Calculated properties

In₃SbSe₆ (P1̄), (011)-oriented surface / r2SCAN+rVV10 / surface energy 0.3 J/m²
Rh₃Te₂ (Cmcm), (100)-oriented surface / DFT-r2SCAN / surface energy 0.8 J/m²